{"formula": "α-cristobalite SiO2(101) with 4.9 single Si-OH groups per nm²", "case": "reaction O-SiH3* + H2O2 → O-SiH2(OH)* + H2O (oxidant's insertion; following O-H* + SiH3(NiPr2) → O-SiH3* + HNiPr2; the grafted Si is bonded to one O of the surface), lateral cell area of 1.63 nm²", "xc": "transition-state theory on ωB97M-V//r2SCAN+rVV10", "remark": "not checked against measurements", "common logarithm of the barrier-crossing frequency per free site, in s⁻¹, from the gas at 1 Torr and 100 °C": -10.2, "common logarithm of the barrier-crossing frequency per free site, in s⁻¹, from the gas at 1 Torr and 200 °C": -8.0, "common logarithm of the barrier-crossing frequency per free site, in s⁻¹, from the gas at 1 Torr and 300 °C": -6.5, "common logarithm of the barrier-crossing frequency per free site, in s⁻¹, from the gas at 1 Torr and 400 °C": -5.5, "decadic logarithm of the kinetic constant in 1/s for an intermediate crossing the barrier at 100 °C": -8.4, "decadic logarithm of the kinetic constant in 1/s for an intermediate crossing the barrier at 200 °C": -4.2}
{"formula": "monoclinic gallium sesquioxide", "case": "Pd_i center", "xc": "DFT (r2SCAN)", "nearest-neighbour Pd–O distance, charge state +4 [angstrom]": 1.96, "nearest-neighbour Pd–O distance, charge state +2 [angstrom]": 1.95, "nearest-neighbour Pd–O distance, charge state +1 [angstrom]": 1.97, "nearest-neighbour Pd–O distance, charge state 0 [angstrom]": 1.99}
{"formula": "gaseous Ru(dmbd)(CO)3", "case": "name: tricarbonyl(2,3-dimethylbutadiene)ruthenium", "xc": "B2GP-PLYP-D3(BJ)//ωB97X-D3(BJ)", "remark": "not checked against measurements", "ionization energy without geometry relaxation [eV]": 8.33, "adiabatic ionization energy [eV]": 7.66, "adiabatic EA with rearrangement of the anion [eV]": 0.37, "vertical detachment energy of the rearranged anion [eV]": 2.20}
{"formula": "gas-phase dissociative electron attachment e⁻ + Sn(O)Me → SnMe⁻ + O", "xc": "CCSD(T)//ωB97X-D3(BJ)", "remark": "not checked against measurements", "thermochemical onset at 0 K [eV]": 2.73}
{"formula": "the gas-phase reaction Mn(iPr-amd)2 + HF → MnF(iPr-amd) + HiPr-amd", "case": "iPr-amd: N,N'-diisopropylacetamidinato", "xc": "PBE0-D3(BJ)", "remark": "not checked against measurements", "ΔrH(298 K) [kJ mol⁻¹]": 0.3, "reaction entropy at a temperature of 298 K and a pressure of 1 bar [J/(mol K)]": 59}
{"formula": "isolated neutral C–Co diatomic system", "case": "lowest-energy state found, with respect to the isolated atoms", "xc": "scalar-relativistic r2SCAN", "remark": "not checked against measurements; r2SCAN's free Co atom has a configuration that isn't the lowest in CCSD(T)", "interatomic potential energy U(r) at r = 0.6 Å [eV]": 177.9, "interatomic potential energy U(r) at r = 0.7 Å [eV]": 91.41, "interatomic potential energy U(r) at r = 0.8 Å [eV]": 47.43, "interatomic potential energy U(r) at r = 0.9 Å [eV]": 24.32, "interatomic potential energy U(r) at r = 1 Å [eV]": 11.54, "interatomic potential energy U(r) at r = 1.1 Å [eV]": 4.166}
{"formula": "clean (0001) surface of ruthenium", "case": "reaction SiMe3Cl → SiC2H6* + CH3* + Cl* (SiMe3Cl = chlorotrimethylsilane), slab cell with a surface area of 1.01 nm²", "xc": "rev-vdW-DF2//r2SCAN+rVV10", "remark": "r2SCAN+rVV10 missed its lab check on barriers", "ΔE‡ (from the adsorbed state) [eV]": 0.61, "E_TS − E(separated reactants) [eV]": -0.07}
{"formula": "CH2OH* → HCHO* + H* on the Al-terminated RuAl(100) surface", "xc": "rev-vdW-DF2", "remark": "this method missed its lab check", "activation energy (E_a) relative to the adsorbed reactant state [eV]": 0.53}
{"formula": "pristine (0001) facet of α-phase Al2O3", "case": "C atom (in CH3; bonded to 3 H, and to Al of the surface; one of 2 alike) of reacted InMe3 (split into CH3In (on O) and 2 × CH3 (on Al)), 0.73 nm⁻² coverage", "xc": "r2SCAN ΔSCF on r2SCAN+rVV10 geometries", "remark": "not checked against measurements; other products may be lower", "ΔBE(C 1s) vs. C bonded to 3 H and In in InMe3(g) [eV]": -1.06, "initial-state part of the C 1s shift (relative to C bonded to 3 H and In in gaseous InMe3) [eV]": -0.53, "final-state (screening) part of the C 1s shift (relative to C bonded to 3 H and In in gaseous InMe3) [eV]": -0.53}
{"formula": "clean (111) surface of copper", "case": "reaction [C2H5O]* + Hf(NMe2)4 → NMe2* + [C2H5O]Hf(NMe2)3 (Hf(NMe2)4 = tetrakis(dimethylamido)hafnium) at a full inhibitor layer of ethanol (bound by EtOH → C2H5O* + ½ H2; 4.7 per nm²), less one molecule per cell,, lateral cell area 1.48 nm², under 10 Pa of gas", "xc": "transition-state theory on optB88-vdW//r2SCAN+rVV10", "remark": "not checked against measurements; from a constrained structure, not a true saddle; the top may be a constrained point on the way into the layer; with estimated vibrations", "Arrhenius activation energy for reaction from the adsorbed state (250 °C) [eV]": 0.57, "log10[k(250 °C)/s⁻¹] for the adsorbed precursor state reacting": 7.6, "log10 of the probability of reaction per gas-surface collision at 250 °C": -6.2}
{"formula": "In(CH3COCHCOCH3)3 in solid form", "case": "hypothetical P21/c molecular crystal with 4 formula units in the primitive cell, packing taken from the Cr analog", "xc": "PBE0-D4//rev-vdW-DF2", "remark": "the same calculation in rev-vdW-DF2 missed its lab check on differences between like compounds; melting and decomposition are ignored; this method overstates metal-organics' vapor pressures, on average over tenfold; a very soft mode may overstate the entropy and pressure", "common logarithm of the equilibrium vapor pressure in Pa at 25 °C": -0.9, "common logarithm of the equilibrium vapor pressure in Pa at 50 °C": 0.8, "common logarithm of the equilibrium vapor pressure in Pa at 100 °C": 3.5, "common logarithm of the equilibrium vapor pressure in Pa at 150 °C": 5.5, "sublimation temperature at 1 Torr vapor pressure [K]": 346}
{"formula": "ZnEt2 adsorbed on hydroxylated bixbyite In2O3(111), with 3.4 bridging OH per nm²", "case": "molecular adsorption, coverage 0.56 nm⁻²", "xc": "r2SCAN+rVV10", "remark": "at best metastable, as a reacted form is lower in r2SCAN+rVV10; a bond of the surface opens", "minimum Zn-In distance between adsorbate Zn and surface In [angstrom]": 2.92, "minimum Zn-O distance between adsorbate Zn and surface O [angstrom]": 2.01, "largest change in Zn–C bond distance upon adsorption [angstrom]": 0.105}
{"formula": "gaseous AgCl", "case": "name: silver monochloride", "xc": "r2SCAN-D4//ωB97X-D3(BJ)", "ionization energy without geometry relaxation [eV]": 9.96}
{"formula": "gas-phase EI fragmentation CHF2O + e⁻ → [HCOF]⁺ + F + 2e⁻", "case": "parent molecule: difluoromethoxy radical", "xc": "ωB97M-V//ωB97X-D3(BJ)", "remark": "not checked against measurements", "thermochemical onset at 0 K [eV]": 13.35}
{"formula": "wolfram (W)", "sg": "Im-3m", "case": "Mg solute–vacancy exchange jump into a neighboring W site, jump distance 2.74 Å, fractional displacement (0.5, 0.5, 0.5)", "xc": "LAK + a wind-force scattering model", "remark": "the same calculation in r2SCAN missed its lab check; the calculated sign isn't robust; its sign is often wrong in transition metals", "wind effective valence times resistivity, K, with the current parallel to the atomic jump (negative sign for a wind force along the electron flow) [μΩ cm]": -9}
{"formula": "gaseous GaMePh⁺", "case": "singlet, cation of: methyl(phenyl)gallium", "xc": "ωB97X-D3(BJ)", "vibrational zero-point energy [eV]": 3.477}